At the PBE level, a neutral H interstitial defect (H(i)) in GaAlP2 [P-4m2] (32-atom cell, from the pure elements) shows a ΔE_f of 1.89 eV.
At the LDA level, a (100) slab of gallium(III) sulfide (Ga2S3) [Imm2] (5.4 Å film) shows an ionization energy of 6.30 eV.
According to PBEsol, a neutral Ge vacancy (V(Ge)) in GeSi3O8 [P2/m] (48-atom cell) has an average nearest-neighbor outward relaxation at the defect site of 0.045 Å and a maximum change in position of a host atom of 0.155 Å.
According to GLLB-SC, Sb4SSe3Te2 [Cm] (remark: doubtful) has a conduction-band effective mass of 0.66 mₑ.
At the r2SCAN level, the (11-20) surface of Ga3P2As [P3m1] (7.8 Å film) shows an ionization energy of 5.49 eV.
According to PBEsol, titanium diantimonide (TiSb2) [I4/mcm] has a ΔE_f of -0.47 eV atom⁻¹.
At the PBEsol level, ScVNO(11-20) [R3m] (6.0 Å film) (remark: doubtful) shows an electron work function of 2.71 eV.
At the RPBE level, CoNiGeSi(010) [P21/m] (8.1 Å film) (remark: doubtful: it includes the strain energy of another functional's geometry) shows a surface energy per unit area of 1.75 J/m2.
According to HSE06, a sheet of BiSb5Se9 (remark: doubtful: it includes the strain energy of another functional's geometry) has an alloy formation energy referenced to the corresponding Sb2Se3 and Bi2Se3 sheets of -1.086 meV per atom.
According to revPBE+D3(BJ), Al5P2As3 [Cm] has a hole conductivity effective mass (directional harmonic mean) of 0.295 mₑ.
According to PBEsol, a 2D slab of CdGeBr4Cl2 has a conduction-band effective mass of 1.91 mₑ.
At the LDA level, rocksalt barium sulfide [Fm-3m] shows a unit-cell parameter a of 6.306 Å, a density ρ of 4.486 g/cm3, an average nearest-neighbour interatomic distance of 3.153 Å and a min. internuclear distance of 3.153 Å. When it is measured, a = 6.38 Å (cF8) and the density is 4.3 g/cm³ (cubic, 293 K).